First-principles data

surface decomposition of Al(CH2CHCH2)Cl2* to Al(CH2CHCH2)Cl* + Cl* on the Al termination of NiAl(100) by r²SCAN+rVV10//rev-vdW-DF2 (remark: this method puts whole depositions too far uphill) -> ΔE of reaction with adsorbates at infinite separation -0.13 eV
amorphous Si2N2O with 1.7 NH2, 3.4 OH and 3.4 NH per nm², etch step (*O)SiF3 + HF(g) → *OH + SiF4(g) (HF breaking the last Si-O back bond, with a neighbouring group of the surface as the proton's relay; once the site has reacted with 2 HF; the site also has a dative bond to *NH2), at the Si that starts bonded to F at 1.64, F at 1.64, F at 1.67, N at 1.74 and O at 1.77 Å, whose 1.77 Å bond breaks, 1.18 nm² cell by r²SCAN+rVV10 (remark: not checked against measurements; its edge-sharing tetrahedra may be unusually reactive; one patch of a glass that a learned potential made; one site of one small amorphous model; other bonds change too; the reference surface relaxed to a lower form; the surface is metastable, as it has a lower form) -> energy of the separated products relative to the separated reactants -0.24 eV, energy of the adsorbed products relative to the separated reactants -0.56 eV